Calculated properties

HSE06 on r2SCAN geometries gives a Ga atom (bonded to 5 O; to 4 O without the defect; 3.11 Å from the defect) at an O vacancy (charge +2; the missing O was bonded to 4 Ga; nearest metals Ga at 2.0 Å, Ga at 2.1 Å, Ga at 2.5 Å, Ga at 2.7 Å and Ga at 3.1 Å) in a-Ga2O3 (remark: such values missed their lab check; a learned potential made the glass) a gallium-71 quadrupolar coupling C_Q of 13.4 MHz.
LAK on r2SCAN geometries predicts that a Ga atom (bonded to 4 O at 1.83 to 1.98 Å) in non-crystalline Ga-Zn oxide of metal composition Ga:Zn = 2:1 (no defects, quench #7) (remark: such values missed their lab check; a learned potential made the glass) has a gallium-71 quadrupolar coupling C_Q of 25.9 MHz.
HSE06 on r2SCAN geometries predicts that a Ga atom (bonded to 5 O; 3.91 Å from the defect) at interstitial H (charge -1; as a hydroxyl; nearest metals Ga at 2.5 Å, Ga at 2.5 Å, Ga at 2.5 Å, Zn at 2.6 Å and Ga at 3.2 Å) in non-crystalline Ga-Zn oxide of metal composition Ga:Zn = 5:1 (remark: such values missed their lab check; a learned potential made the glass; metals trap two of the electrons) has a gallium-71 quadrupolar coupling C_Q of -7.1 MHz.
LAK on r2SCAN geometries predicts that a Ga atom (bonded to 4 O at 1.83 to 1.93 Å) in amorphous In-Ga-Zn oxide (In:Ga:Zn = 1:4:1) (defect-free, quenched sample 4) (remark: such values missed their lab check; a learned potential made the glass) has a gallium-71 quadrupolar coupling C_Q of 17.9 MHz.
LAK on r2SCAN geometries gives a Ga atom (bonded to 5 O; 3.51 Å from the defect) at an O vacancy (charge 0; the missing O was bonded to 4 Ga; nearest metals Ga at 1.5 Å, Ga at 2.0 Å, Ga at 2.3 Å, Ga at 2.4 Å and Ga at 3.3 Å) in amorphous In-Ga oxide (In:Ga = 1:5) (remark: such values missed their lab check; a learned potential made the glass) a gallium-71 quadrupolar coupling C_Q of -21.8 MHz.